First-principles data

Formula	Symmetry	System	Method	Remark	Result
slab of Si(110) whose top-layer atoms are each capped with one H	-	etch step Cl2(g) → Cl (on the site's neighbour Si) + Cl (on the site's own Si), with the surface's Si-Si parted (the first reaction of Cl2 near the Si-Si back bond of (*Si)(*SiH)2SiH), computational cell spanning 1.25 nm² in the surface plane	HSE06-D3(BJ)//r²SCAN+rVV10	r2SCAN+rVV10 missed its lab check on barriers; another bond may react more easily	E_act (adsorbed reactants → TS) 0.82 eV; E_TS (relative to separated reactants) 0.60 eV; reverse barrier 3.22 eV; overall forward barrier (maximum energy rise between any two states in reaction order) 0.82 eV
zinc-blende GaP	F-43m, #216	vacancy-mediated arsenic diffusion on the phosphorus sublattice, path: the lowest for long-range travel, charge -1	r2SCAN meta-GGA	a rival form or path lies close; not checked against measurements	lowest principal value of the elastic dipole difference, saddle point minus orientation-averaged ground state (positive = expansive) -6.3 eV; middle eigenvalue of ΔP = P_saddle − ⟨P_ground state⟩, with ⟨ ⟩ the average over orientations (positive for lattice expansion) 4.5 eV; maximum eigenvalue of the elastic dipole difference P_saddle − ⟨P_gs⟩, with ⟨ ⟩ the average over orientations (positive = expansive) 14.7 eV
SiO2 on strained Si0.75Ge0.25(110), lattice-matched in-plane to Si	-	Si dangling bond (backed by three Si, a centre of the Pb family) with P in place of the Si near the interface, 1.0 Å deep in Si0.75Ge0.25, measured from interface 1	HISS	one site in one model; not checked against measurements	passivation reaction energy (negative if exothermic) exchanging atoms with black P and Si (Fermi level at mid-gap of Si0.75Ge0.25) -1.59 eV
Mo(110)-(2×1) with 0.5 ML of O in threefold hollow sites	-	C atom (in C13H17HfO; bonded to 3 H and C; 4.8 Å above the adsorbate-free surface's top heavy atom) of reacted Hf(MeCp)2Me(OMe) (split into C13H17HfO (on Mo and O) and CH3 (on Mo)), adsorption density 0.55 nm⁻²	r²SCAN on r²SCAN+rVV10 geometries	other products may be lower	Bader effective charge of carbon in the ground state 0.01 e
amorphous mixed oxide of indium, gallium and zinc in the atomic proportions 1:1:4	-	Zn atom (neighbours O at 1.87, 1.92 and 2.00 Å; nearest metal Ga at 2.64 Å; 4.89 Å from the defect) at an O vacancy holding one H (charge 0; as H on metal; the missing O was bonded to 2 Ga and 2 Zn; nearest metals Ga at 1.8 Å, Zn at 1.8 Å, Zn at 2.5 Å, Ga at 2.6 Å and Zn at 3.3 Å)	HSE06 on r²SCAN geometries	a learned potential made the glass; it may ionize in a larger cell; this form is never the stable one in HSE06	local s spin magnetization inside the PAW sphere 0.027 electrons; atomic p spin population (PAW sphere) 0.041 electrons; d contribution to the atomic spin moment inside the PAW sphere 0.020 electrons
(110)-oriented InP with a clean surface	-	etch step PF3(g) → F (on 1 In) + PF2 (on 1 P) (PF3 breaking its P-F bond), simulation cell with a 1.47 nm² cross-section parallel to the surface	RPBE//r²SCAN+rVV10	not checked against measurements	energy of adsorption before the reaction step (negative if bound) 0.11 eV; reaction energy from the separated reactants to the product 0.40 eV
zinc-blende ZnTe	-	Pb_Zn center	DD-RSH-CAM	a charge may not be stable; a further charge may be stable	minimum stable charge state -2 e
SnF4 surface with (001) orientation	-	reaction Sn* + PEt3(g) → Sn(PEt3)* at a top Sn atom (originally bonded to 6 F), simulation cell with a 1.65 nm² cross-section parallel to the surface	rev-vdW-DF2//r²SCAN+rVV10	not checked against measurements; a state may be metastable	reaction energy of ligand uptake -2.77 eV
nickel monoaluminide	Pm-3m	Bi incorporated on the Al sublattice, rich limits from the elemental reference phases or the onset of spontaneous vacancy formation, neglecting secondary compound phases	r2SCAN meta-GGA	not checked against measurements	heat of solution of bulk bismuth at the Ni-rich limit 2.43 eV; heat of solution of bulk bismuth at the Al-rich limit 3.49 eV
wurtzite GaN	P63mc, #186	N_i-Sc_Ga pair, charge +2, spin 1/2, about Cs symmetry, nucleus: Ga with 4 N at 1.89 to 2.04 Å, 2.04 Å from the atom with the most spin, mean of 2 alike	PBEsol on HSE06 geometries	the isotropic part lacks core polarization	⁶⁹Ga isotropic hyperfine coupling 64.9 MHz; b(⁶⁹Ga) (axial hf term, A∥ = a + 2b) 21.5 MHz
subsurface interstitial O under the Si-terminated MnP-type RhSi(011) surface	-	axes b < a < c, the most weakly bound atom of an adsorbed layer of 10.1 O atoms/nm² (8 per cell), with the others left on the surface, most stable site up to 2.15 Å deep	RPBE on rescaled rev-vdW-DF2 geometries	the same calculation in rev-vdW-DF2 missed its lab check on pure metals; the layer reconstructs the surface, and other reconstructions may be lower; a whole plane shifted sideways, so it may depend on the slab's size; metastable, as a structure with a displaced host atom lies lower; reference state: metastable, as a structure with a displaced host atom lies over 1 eV lower	energy with respect to surface-adsorbed O 0.55 eV
diamond (C)	-	Au_C center, charge +2, spin 1/2, about C3v symmetry, nucleus: C with 3 C at 1.50 Å and 1 Au at 1.89 Å, with the most spin	PBEsol on HSE06 geometries	-	¹³C Fermi contact term a 38.9 MHz; ¹³C anisotropic hyperfine parameter b (A∥ = a + 2b) 44.3 MHz; Voronoi spin population of the atom 0.349 electrons